Simulation summary

We ran DD-PBE0 on HSE06 geometries on an Au substitutional (AuSi) in diamond cubic Si (charge +1, spin 1, about Cs symmetry, nucleus: Si with 4 Si at 2.34 to 2.36 Å, 3.88 Å from the atom with the most spin, mean of 2 alike) (remark: the ground state is unsure; the isotropic part lacks core polarization) and found that its ²⁹Si a_iso is -4.56 MHz and its ²⁹Si anisotropic hyperfine parameter b (with A∥ = a + 2b) is -1.99 MHz.